Computed values

r2SCAN+rVV10 shifted to the HSE06 gap gives Ag2PdAuI6 (P-1) a zero-frequency electronic refractive index of 3.78, a clamped-ion dielectric permittivity ε(∞) of 14.3, a real refractive index (589 nm) of 2.22, a birefringence in the long-wavelength limit of 1.429, a Δn(589 nm) of 0.995 and an absorption threshold for vertical transitions at α = 1 μm⁻¹ of 0.65 eV.

r2SCAN+U+rVV10 shifted to the HSE06 gap gives Cs₂KFeCl₆ (cesium potassium iron chloride) (No. 225) a zero-frequency electronic refractive index of 1.74, a clamped-ion dielectric permittivity ε(∞) of 3.04, a real refractive index (589 nm) of 1.80, a reciprocal dispersive power of 17, an absorption threshold for vertical transitions at α = 1 μm⁻¹ of 3.52 eV and a calculated optical absorption onset relative to Eg of 0.18 eV.

r2SCAN+U shifted to the HSE06 gap gives LiCoF₄ (lithium cobalt fluoride) (No. 14) a zero-frequency electronic refractive index of 1.59, a clamped-ion dielectric permittivity ε(∞) of 2.53, a real refractive index (589 nm) of 1.62, a birefringence in the long-wavelength limit of 0.119, a Δn(589 nm) of 0.133 and a reciprocal dispersive power of 26.

r2SCAN+rVV10 shifted to the HSE06 gap predicts that CH₃O₃PPb (No. 148) has a zero-frequency electronic refractive index of 1.70, a clamped-ion dielectric permittivity ε(∞) of 2.90, a real refractive index (589 nm) of 1.73, a birefringence in the long-wavelength limit of 0.026, a Δn(589 nm) of 0.028 and a reciprocal dispersive power of 37.

r2SCAN+rVV10 shifted to the HSE06 gap predicts that C6H4Cl2 (P21/c) has a zero-frequency electronic refractive index of 1.81, a clamped-ion dielectric permittivity ε(∞) of 3.26, a real refractive index (589 nm) of 1.85, a birefringence in the long-wavelength limit of 0.319, a Δn(589 nm) of 0.354 and a reciprocal dispersive power of 25.

r2SCAN shifted to the HSE06 gap predicts that GdSb₂O₄Cl (No. 123) has a zero-frequency electronic refractive index of 2.33, a clamped-ion dielectric permittivity ε(∞) of 5.42, a real refractive index (589 nm) of 2.45, a birefringence in the long-wavelength limit of 0.108, a Δn(589 nm) of 0.072 and an absorption threshold for vertical transitions at α = 1 μm⁻¹ of 2.52 eV.

r2SCAN+rVV10 shifted to the HSE06 gap predicts that NH₄TiOF₃ (No. 28) has a zero-frequency electronic refractive index of 1.74, a clamped-ion dielectric permittivity ε(∞) of 3.03, a real refractive index (589 nm) of 1.78, a birefringence in the long-wavelength limit of 0.368, a Δn(589 nm) of 0.429 and a reciprocal dispersive power of 24.

r2SCAN+rVV10 shifted to the HSE06 gap predicts that C₁₅H₁₀BrFO₃S (No. 2) has a zero-frequency electronic refractive index of 1.82, a clamped-ion dielectric permittivity ε(∞) of 3.33, a real refractive index (589 nm) of 1.88, a birefringence in the long-wavelength limit of 0.287, a Δn(589 nm) of 0.326 and a reciprocal dispersive power of 20.

r2SCAN+rVV10 shifted to the HSE06 gap predicts that CsAuCl2 (P63/mmc) has a zero-frequency electronic refractive index of 1.56, a clamped-ion dielectric permittivity ε(∞) of 2.43, a real refractive index (589 nm) of 1.58, a birefringence in the long-wavelength limit of 0.143, a Δn(589 nm) of 0.153 and a reciprocal dispersive power of 37.

r2SCAN+U shifted to the HSE06 gap predicts that Li₃CoCr₃O₈ (lithium cobalt chromium oxide) (No. 166) has a zero-frequency electronic refractive index of 2.24, a clamped-ion dielectric permittivity ε(∞) of 5.00, a real refractive index (589 nm) of 2.42, a birefringence in the long-wavelength limit of 0.305, a Δn(589 nm) of 0.411 and an absorption threshold for vertical transitions at α = 1 μm⁻¹ of 2.34 eV.

r2SCAN shifted to the HSE06 gap predicts that Mg₂TaPt₃Sb₃ (magnesium tantalum platinum antimonide) (No. 9) has a zero-frequency electronic refractive index of 4.48, a clamped-ion dielectric permittivity ε(∞) of 20.1, a real refractive index (589 nm) of 4.44, a birefringence in the long-wavelength limit of 0.190, a Δn(589 nm) of 0.259 and an absorption threshold for vertical transitions at α = 1 μm⁻¹ of 0.56 eV.

r2SCAN+U+rVV10 shifted to the HSE06 gap gives Rb₂CoBr₂F₂ (No. 12) a zero-frequency electronic refractive index of 1.67, a clamped-ion dielectric permittivity ε(∞) of 2.78, a real refractive index (589 nm) of 1.69, a birefringence in the long-wavelength limit of 0.074, a Δn(589 nm) of 0.083 and a reciprocal dispersive power of 43.

r2SCAN+U shifted to the HSE06 gap predicts that MgMnSiO5 (P-1) has a zero-frequency electronic refractive index of 2.08, a clamped-ion dielectric permittivity ε(∞) of 4.31, a real refractive index (589 nm) of 2.17, a birefringence in the long-wavelength limit of 0.142, a Δn(589 nm) of 0.167 and a reciprocal dispersive power of 15.

r2SCAN shifted to the HSE06 gap gives CeCdAsN (No. 129) a zero-frequency electronic refractive index of 4.14, a clamped-ion dielectric permittivity ε(∞) of 17.1, a real refractive index (589 nm) of 4.63, a birefringence in the long-wavelength limit of 0.037, a Δn(589 nm) of 0.934 and an absorption threshold for vertical transitions at α = 1 μm⁻¹ of 0.88 eV.

r2SCAN+rVV10 shifted to the HSE06 gap predicts that NaLaI₄ (sodium lanthanum iodide) (No. 10) has a zero-frequency electronic refractive index of 2.01, a clamped-ion dielectric permittivity ε(∞) of 4.02, a real refractive index (589 nm) of 2.09, a birefringence in the long-wavelength limit of 0.069, a Δn(589 nm) of 0.085 and a reciprocal dispersive power of 16.

r2SCAN+rVV10 shifted to the HSE06 gap predicts that Na₂CeSb₂S₆ (No. 12) has a zero-frequency electronic refractive index of 2.82, a clamped-ion dielectric permittivity ε(∞) of 7.97, a real refractive index (589 nm) of 3.11, a birefringence in the long-wavelength limit of 0.520, a Δn(589 nm) of 0.921 and an absorption threshold for vertical transitions at α = 1 μm⁻¹ of 1.75 eV.

r2SCAN+U+rVV10 shifted to the HSE06 gap gives Tl2MnAcCl8 (P-1) a zero-frequency electronic refractive index of 2.02, a clamped-ion dielectric permittivity ε(∞) of 4.06, a real refractive index (589 nm) of 2.15, a birefringence in the long-wavelength limit of 0.227, a Δn(589 nm) of 0.434 and an absorption threshold for vertical transitions at α = 1 μm⁻¹ of 1.92 eV.

r2SCAN+rVV10 shifted to the HSE06 gap gives RbLiCdSe₂ (rubidium lithium cadmium selenide) (No. 119) a zero-frequency electronic refractive index of 2.21, a clamped-ion dielectric permittivity ε(∞) of 4.87, a real refractive index (589 nm) of 2.35, a birefringence in the long-wavelength limit of 0.006, a Δn(589 nm) of 0.008 and an absorption threshold for vertical transitions at α = 1 μm⁻¹ of 2.57 eV.

r2SCAN+U shifted to the HSE06 gap predicts that Ni2Ge3O8 (C2/m) has a zero-frequency electronic refractive index of 1.91, a clamped-ion dielectric permittivity ε(∞) of 3.65, a real refractive index (589 nm) of 1.94, a birefringence in the long-wavelength limit of 0.036, a Δn(589 nm) of 0.034 and a reciprocal dispersive power of 42.

r2SCAN shifted to the HSE06 gap predicts that Li6GeO4Br2 (F-43m) has a zero-frequency electronic refractive index of 1.70, a clamped-ion dielectric permittivity ε(∞) of 2.90, a real refractive index (589 nm) of 1.73, a reciprocal dispersive power of 44, an absorption threshold for vertical transitions at α = 1 μm⁻¹ of 5.79 eV and a calculated optical absorption onset relative to Eg of 0.01 eV.

r2SCAN+rVV10 shifted to the HSE06 gap gives the Ra-Tl-Bi compound RaTlBi (No. 156) a zero-frequency electronic refractive index of 4.39, a clamped-ion dielectric permittivity ε(∞) of 19.3, a real refractive index (589 nm) of 4.32, a birefringence in the long-wavelength limit of 0.878, a Δn(589 nm) of 0.316 and an absorption threshold for vertical transitions at α = 1 μm⁻¹ of 1.00 eV.

r2SCAN+rVV10 shifted to the HSE06 gap predicts that Na₂USnTe₄ (sodium uranium tin telluride) (No. 10) has a zero-frequency electronic refractive index of 3.00, a clamped-ion dielectric permittivity ε(∞) of 8.98, a real refractive index (589 nm) of 3.39, a birefringence in the long-wavelength limit of 0.467, a Δn(589 nm) of 0.665 and an absorption threshold for vertical transitions at α = 1 μm⁻¹ of 1.39 eV.

r2SCAN+rVV10 shifted to the HSE06 gap gives C₈H₇N₉O₈ (No. 2) a zero-frequency electronic refractive index of 1.79, a clamped-ion dielectric permittivity ε(∞) of 3.20, a real refractive index (589 nm) of 1.84, a birefringence in the long-wavelength limit of 0.257, a Δn(589 nm) of 0.293 and a reciprocal dispersive power of 18.

r2SCAN+rVV10 shifted to the HSE06 gap predicts that C₁₆H₂₀Br₆N₆O₂Re (No. 2) has a zero-frequency electronic refractive index of 1.87, a clamped-ion dielectric permittivity ε(∞) of 3.48, a real refractive index (589 nm) of 1.93, a birefringence in the long-wavelength limit of 0.240, a Δn(589 nm) of 0.270 and a reciprocal dispersive power of 17.

r2SCAN shifted to the HSE06 gap predicts that Cs₄IrO₅ (cesium iridium oxide) (No. 79) has a zero-frequency electronic refractive index of 1.97, a clamped-ion dielectric permittivity ε(∞) of 3.87, a real refractive index (589 nm) of 2.09, a birefringence in the long-wavelength limit of 0.188, a Δn(589 nm) of 0.274 and an absorption threshold for vertical transitions at α = 1 μm⁻¹ of 2.48 eV.

r2SCAN shifted to the HSE06 gap gives NaRa₄Bi₃O₁₂ (sodium radium bismuth oxide) (No. 229) a zero-frequency electronic refractive index of 2.13, a clamped-ion dielectric permittivity ε(∞) of 4.56, a real refractive index (589 nm) of 2.29, an absorption threshold for vertical transitions at α = 1 μm⁻¹ of 2.33 eV, a calculated optical absorption onset relative to Eg of 0.39 eV and an absorption threshold for vertical transitions at α = 10 μm⁻¹ of 3.28 eV.

r2SCAN+rVV10 shifted to the HSE06 gap predicts that Gd7CoI12 (P1) has a zero-frequency electronic refractive index of 2.84, a clamped-ion dielectric permittivity ε(∞) of 8.04, a real refractive index (589 nm) of 2.45, a birefringence in the long-wavelength limit of 0.276, a Δn(589 nm) of 0.120 and an absorption threshold for vertical transitions at α = 1 μm⁻¹ of 0.51 eV.

r2SCAN+U shifted to the HSE06 gap gives AcFeO₃ (actinium iron oxide) (No. 74) a zero-frequency electronic refractive index of 2.22, a clamped-ion dielectric permittivity ε(∞) of 4.91, a real refractive index (589 nm) of 2.29, a birefringence in the long-wavelength limit of 0.020, a Δn(589 nm) of 0.022 and a reciprocal dispersive power of 21.

r2SCAN+U shifted to the HSE06 gap gives BaMnF₄ (barium manganese fluoride) (No. 140) a zero-frequency electronic refractive index of 1.50, a clamped-ion dielectric permittivity ε(∞) of 2.26, a real refractive index (589 nm) of 1.51, a birefringence in the long-wavelength limit of 0.004, a Δn(589 nm) of 0.004 and a reciprocal dispersive power of 76. When BaMnF4 (Cmc21) is measured, the refractive index is 1.499 (at 589 nm, middle principal value).

r2SCAN shifted to the HSE06 gap gives CrW3O12 (P1) a zero-frequency electronic refractive index of 2.38, a clamped-ion dielectric permittivity ε(∞) of 5.67, a real refractive index (589 nm) of 2.53, a birefringence in the long-wavelength limit of 0.172, a Δn(589 nm) of 0.207 and a reciprocal dispersive power of 11.

r2SCAN+U+rVV10 shifted to the HSE06 gap gives Sr₂NiBr₆ (strontium nickel bromide) (No. 14) a zero-frequency electronic refractive index of 1.91, a clamped-ion dielectric permittivity ε(∞) of 3.64, a real refractive index (589 nm) of 1.95, a birefringence in the long-wavelength limit of 0.010, a Δn(589 nm) of 0.012 and a reciprocal dispersive power of 27.

r2SCAN shifted to the HSE06 gap predicts that TlLaCu₂F₈ (thallium lanthanum copper fluoride) (No. 97) has a zero-frequency electronic refractive index of 1.61, a clamped-ion dielectric permittivity ε(∞) of 2.59, a real refractive index (589 nm) of 1.63, a birefringence in the long-wavelength limit of 0.020, a Δn(589 nm) of 0.023 and a reciprocal dispersive power of 44.